- Nb4C2PS in P-6m2, neutral S-on-P antisite, under +2.4% of biaxial strain in the (0001) plane, 32-atom cell: PBE D(E) averaged from about 0.4 eV below to about 0.4 eV above EF 0.401 states/eV per atom
- ordered Sn₀.₂Ge₀.₈ in C2/m, neutral antisite Sn on the Ge sublattice (site 2 of 4), cell size N_atoms = 30: r²SCAN D(E) averaged from about 0.4 eV below to about 0.4 eV above EF 0.032 states/eV per atom
- Hf₂CoCu intermetallic in P4/mmm, neutral missing Hf atom, cell size N_atoms = 32: PBEsol D(E) averaged from about 0.4 eV below to about 0.4 eV above EF 0.798 states/eV per atom
- niobium molybdenum sulfide (NbMoS₄), isolated sheet: GFN1-xTB (tight binding) D(E) averaged from about 0.4 eV below to about 0.4 eV above EF 0.607 states/eV per atom
- V₃Co intermetallic in Pm3̄n, Ni substituting for Co, substituted fraction x = 1/8: PBE D(E) averaged from about 0.4 eV below to about 0.4 eV above EF 1.008 states/eV per atom
- tantalum tin sulfide (TaSnS₂) in P6₃/mmc, neutral O interstitial, cell size N_atoms = 32: PBEsol D(E) averaged from about 0.4 eV below to about 0.4 eV above EF 0.302 states/eV per atom
- Mg2PdAg in Cmmm, under +1.2% of biaxial strain in the (110) plane: r²SCAN D(E) averaged from about 0.4 eV below to about 0.4 eV above EF 0.331 states/eV per atom
- Ti₂NbCN₂ in P3m1: r²SCAN D(E) averaged from about 0.4 eV below to about 0.4 eV above EF 0.385 states/eV per atom
- RuPtAl2 in Fm-3m, Ga substituting for Al, 6.25% Ga: PBEsol (remark: doubtful) D(E) averaged from about 0.4 eV below to about 0.4 eV above EF 0.328 states/eV per atom
- Al₃N₂P in P3m1: LAK D(E) averaged from about 0.4 eV below to about 0.4 eV above EF 0.026 states/eV per atom
- NbWS2Se2 in Pm, P substituting for S (site 1 of 4), 25% P: PBEsol (remark: doubtful: the cells may differ in a second way, such as a distortion that only some of them made, so their differences needn't come from the stated change) D(E) averaged from about 0.4 eV below to about 0.4 eV above EF 0.492 states/eV per atom
- beta-TiCl₃ in P6₃/mcm: LDA (remark: doubtful) D(E) averaged from about 0.4 eV below to about 0.4 eV above EF 0.514 states/eV per atom
- zirconium phosphide (ZrP₂) in Pnma: LDA D(E) averaged from about 0.4 eV below to about 0.4 eV above EF 0.179 states/eV per atom
- tungsten molybdenum carbide (WMo₂C₃) in P6̄m2, vanadium substituting for Mo, substituted fraction x = 1/8: PBEsol D(E) averaged from about 0.4 eV below to about 0.4 eV above EF 0.261 states/eV per atom
- YRh₅ intermetallic in P6/mmm: PBE D(E) averaged from about 0.4 eV below to about 0.4 eV above EF 1.329 states/eV per atom
- NbWSi4 in Cmmm: r²SCAN D(E) averaged from about 0.4 eV below to about 0.4 eV above EF 0.251 states/eV per atom
- hafnium titanium vanadium nitride (HfTiVN₃) in P3m1: WC D(E) averaged from about 0.4 eV below to about 0.4 eV above EF 0.510 states/eV per atom
- AuGaAl intermetallic in I4̄m2, Li substituting for Ga, (001)-oriented, in-plane biaxial strain of +4.5%, 1 of 8 sites doped: PBEsol D(E) averaged from about 0.4 eV below to about 0.4 eV above EF 0.329 states/eV per atom
- Pt₂TiAl₆ intermetallic in C2/m: PBEsol D(E) averaged from about 0.4 eV below to about 0.4 eV above EF 0.612 states/eV per atom
- CoCuAl in F-43m, Ni substituting for Co, 1 in 8: PBEsol D(E) averaged from about 0.4 eV below to about 0.4 eV above EF 0.979 states/eV per atom
- Co5Cu in P-62m: WC D(E) averaged from about 0.4 eV below to about 0.4 eV above EF 0.866 states/eV per atom, spin polarization near the Fermi level -57.87 %, maximum atom-resolved spin moment 1.601 μ_B
- 9R Li, neutral Li vacancy (site 1 of 2), cell size N_atoms = 48: WC D(E) averaged from about 0.4 eV below to about 0.4 eV above EF 0.470 states/eV per atom
- TaRuCo₂ intermetallic in P4/mmm, neutral missing Co atom, cell size N_atoms = 32: r²SCAN D(E) averaged from about 0.4 eV below to about 0.4 eV above EF 0.997 states/eV per atom
- Ti2SiGe in P2/m, neutral Si-on-Ti antisite, under +1.5% of biaxial strain in the (001) plane (on the ordered crystal's own axes), 24-atom cell: LDA D(E) averaged from about 0.4 eV below to about 0.4 eV above EF 0.610 states/eV per atom